Within HSE12s, HgCd3S3Se [Pm, No. 6] is found to have a bulk modulus of 58 GPa. Within r2SCAN meta-GGA, RuTe2 (ruthenium ditelluride) [Pa-3, No. 205] (at 3 GPa) is found to have a bulk modulus of 136 GPa. Within DFT (PBEsol), Ta2YLaO8 [C2, No. 5] is found to have a bulk modulus of 152 GPa. Within DFT (PBEsol), In2ScYN4 [I-4m2, No. 119] is found to have a bulk modulus of 179 GPa. Within PET-MAD-S 1.6 (machine-learned potential), Zn2CdMgS4 [R3m, No. 160] is found to have a bulk modulus of 65 GPa. MgSeO4 [Pmn21] was studied in PET-OMAD-S (machine-learned potential), where its bulk modulus equals 70 GPa. Within DFT (PBEsol), Ni5Ti [Cmmm, No. 65] is found to have a bulk modulus of 220 GPa. Y4Sr2BaO9 [R3, No. 146] was studied in SevenNet-l3i5 (machine-learned potential), where its bulk modulus equals 106 GPa. AlMoNb [Imma, No. 74] was studied in PET-OMat-S (machine-learned potential), where its bulk modulus equals 175 GPa. Within DFT (PBEsol), Al7Ba2Si [P-4m2, No. 115] is found to have a bulk modulus of 57 GPa. ScRbGeBr3Cl3 [P1, No. 1] was studied in PET-OMat-S (machine-learned potential), where its bulk modulus equals 13 GPa. Within rVV10, GaInAu2Te4 [P1, No. 1] is found to have a bulk modulus of 22 GPa.